DFT-HSE06 predicts that Ca2MgRu2 (Immm) has a formation energy of 0.01 eV atom⁻¹.

DFT-PBEsol gives Sc3RhAl3Sn2 (P-62m) (remark: without LO-TO splitting) a maximum zone-center phonon frequency (no LO-TO splitting) of 366 1/cm.